DFT results

We ran DFT-PBEsol on monoclinic SrSe₂ (space group C2/c, No. 15) and found that its volume is 28.1 A^3/atom.
We ran SevenNet-l3i5 (machine-learned potential) on tetragonal Ti₂TaNbNi₂Si₁₀ (space group I4/mmm, No. 139) and found that its volume is 14.6 A^3/atom.